At the HSE06 ΔSCF on r²SCAN+rVV10 geometries level, a surface Hf atom (bonded to 6 O, and to O of the adsorbate; 1.6 Å below the adsorbate-free surface's top heavy atom) beside the adsorbed product of the step O-H* + O-Zr(OH)3* → (O)2Zr(OH)2* + H2O (earlier: ZrCl4 binds at O-H and loses Cl as HCl, then H2O replaces the grafted group's Cl with OH, releasing HCl (three times)) on HfO$_2$($\bar{1}$11) (monoclinic, hydroxylated, 2.3 terminal OH nm⁻² + 2.3 bridging OH nm⁻²) (coverage 0.76 per nm²) (remark: its lab check passed, but had no case like this; the product may have lower forms; less sure for a transition metal in a compound) shows a core-level Hf 4f7/2 binding-energy shift (relative to the substrate's own line) of 0.30 eV.